TiSiO4 (P63), at 12 GPa
functional: DFT (PBE)
hole mass (harmonic mean over directions): 2.048 m_e

WMoS2Se2 (P-6m2), -1.2% biaxial strain in the (0001) plane
functional: GFN1-xTB (tight binding)
remark: doubtful: it relaxed to a cell whose proportions differ from the given one's by over 8%
energy relative to the unstrained cell: 3.140 meV/atom
mean in-plane stress, positive in tension: -2.389 GPa